Er2RuZn3 (space group R-3m), (10-11) surface by r2SCAN -> ΔE_ads of undissociated CH₄ at the r²SCAN level -0.24 eV
Ti₅Cu(010) surface (space group Cmmm) by r2SCAN -> ΔE_ads of undissociated CH₄ at the r²SCAN level -0.18 eV
PtGe₄(010) surface (space group Ccce) by r2SCAN -> ΔE_ads of undissociated CH₄ at the r²SCAN level -0.13 eV
ordered Mg₀.₂Hg₀.₈Te(1110) surface (space group I-4m2) by r2SCAN -> ΔE_ads of undissociated CH₄ at the r²SCAN level -0.15 eV
CuGaTeS(010) surface (space group Cc) by r2SCAN -> ΔE_ads of undissociated CH₄ at the r²SCAN level -0.08 eV
Hf2Al4C5 (space group R-3m), (0001) surface by r2SCAN -> ΔE_ads of undissociated CH₄ at the r²SCAN level -0.06 eV
Sc₂Rh₃Ga(11-23) surface (space group R-3m) by r2SCAN -> ΔE_ads of undissociated CH₄ at the r²SCAN level -0.27 eV
CaIrZn₂(101) surface (space group Pnma) by r2SCAN -> ΔE_ads of undissociated CH₄ at the r²SCAN level -0.19 eV
Sc2MgSi2 (space group P4/mbm), (001) surface by r2SCAN -> ΔE_ads of undissociated CH₄ at the r²SCAN level -0.08 eV
Sc₅Hf₅Ge₆(100) surface (space group Amm2) by r2SCAN -> ΔE_ads of undissociated CH₄ at the r²SCAN level -0.31 eV
Dy₂Re₂Si₂B(001) surface (space group C2/m) by r2SCAN -> ΔE_ads of undissociated CH₄ at the r²SCAN level -0.26 eV
DyFe₂Al₂B(100) surface (space group P4/mmm) by r2SCAN -> ΔE_ads of undissociated CH₄ at the r²SCAN level -0.26 eV